Task: estimate the hybrid DFT (HSE06) result for a (100)-oriented PtRh₂ surface in I4/mmm (9.5 Å film).
Answer: calculated band gap 0.00 eV

Q: What does hybrid DFT (HSE06) give for a (100)-oriented NiPd₃Fe₂ surface in C2/m (3.9 Å film) (remark: doubtful: it includes the strain energy of another functional's geometry)?
A: The surface energy σ is 1.62 J/m^2.

Q: What does PET-OMat-S (machine-learned potential) give for RhMnHf₂ in P4/mmm?
A: The softest optical mode frequency at q = 0 (negative if unstable) is 82.58 1/cm.

Task: estimate the hybrid DFT (HSE06) result for a (101̄0) surface slab of Sn₂Ga₃RhY₃ (about 12 Å thick (on the ordered crystal's own axes), with Si for the outermost Sn).
Answer: calculated band gap 0.00 eV

Task: estimate the DFT (r2SCAN) result for Si substituting for Ga in Ca4Ag2InGa in R-3m (1 in 4).
Answer: near-Fermi-level density of states (DOS, window half-width ≈ 0.4 eV) 0.566 states/eV per atom

Q: What does HISS give for a zinc-for-gallium substitution (Zn_Ga) in Ga₂Au₅Ge₂ in C2/m (1 in 6)?
A: The near-Fermi-level density of states (DOS, window half-width ≈ 0.4 eV) is 0.290 states/eV per atom.

Q: What does DFT (r2SCAN) give for a titanium-for-zirconium substitution (Ti_Zr) in Pd₆ZrSc in P4/mmm (1 in 4)?
A: The energy of substitution is 0.88 eV.

Q: What does hybrid DFT (HSE06) give for lutetium niobate (LuNbO₄) in C2/m?
A: The calculated band gap is 4.98 eV.